Benchmark for α-Nd2S3

Density. Calculations give 5.35 g/cm³ with r2SCAN meta-GGA, 5.63 g/cm³ with HSE06+D3 and 5.41 g/cm³ with r²SCAN+rVV10. Experiment gives 5.46 g/cm³ (orthorhombic, 298 K), 5.5 g/cm³ (orthorhombic), 5.45 g/cm³ (α, x-ray) and 5.36 g/cm³ (type A).

Formation energy. Calculations give -2.427 eV/atom with r²SCAN+rVV10, -2.436 eV/atom with HSE06+D3 and -2.389 eV/atom with r2SCAN meta-GGA. In the lab it is -1125.5 kJ/mol, or -2.333 eV/atom (formation enthalpy, orthorhombic, 298 K) and -1191 kJ/mol, or -2.469 eV/atom (formation enthalpy, orthorhombic, 298 K).

Debye temperature. Calculations give 311 K with r2SCAN meta-GGA. In the lab it is 387 K (α, calorimetric, Debye fit to data above 150 K).

Lattice thermal conductivity at 300 K. Calculations give 2.7 W/(m K) with r2SCAN meta-GGA and 2.61 W/(m K) with Boltzmann equation in the hybrid HSE06, by the Boltzmann equation in HSE06. In the lab it is 2.26 W/(m K) (thermal conductivity, α, 300 K, approximate).